Computed values

tantalum disilicide (0001) deposited on NdGa<sub>2</sub>(0001) was studied in r2SCAN+rVV10, where its separation work equals 2.96 J/m², its minimum distance across the interface d<sub>min</sub> equals 2.78 Å and its Φ(TaSi<sub>2</sub>) − Φ(NdGa<sub>2</sub>) equals 0.81 eV.
Within r2SCAN+rVV10, ScAl<sub>3</sub>N<sub>4</sub>(010) deposited on ML tungsten disulfide (remark: an idealized interface; this method failed its lab check) is found to have a static (relaxed-ion) inverse interfacial capacitance of 5.0 m²/F and an interface contribution to EOT (relaxed ions) of 1.7 Å.
the amorphous Sc<sub>0.6</sub>Nd<sub>0.4</sub>O<sub>1.5</sub>/4H-SiC insulator-semiconductor interface was studied in r2SCAN with hybrid band edges (remark: a learned potential made the glass; 4f levels left out), where its valence band offset ΔE<sub>v</sub> (positive if lower in Sc<sub>0.6</sub>Nd<sub>0.4</sub>O<sub>1.5</sub>) equals 2.329 eV.
Within r2SCAN, interstitial Cl at the Ge/Si<sub>0.25</sub>Ge<sub>0.75</sub>(001) interface (2D concentration of 1.59×10¹⁴ atoms per cm²) (remark: another sort of site lies lower; the alloy is an ordered stand-in) is found to have an energy of an interstitial in Si<sub>0.25</sub>Ge<sub>0.75</sub> away from the interface, relative to the main interface site of 0.01 eV, an energy of the interstitial configuration at the interface, measured from the primary interface site of 0.00 eV, a ΔE vs. main interface site (Ge site, Ge interior) of -0.18 eV and a relative energy of an interstitial in bulk germanium (main interface site as zero) of 0.16 eV.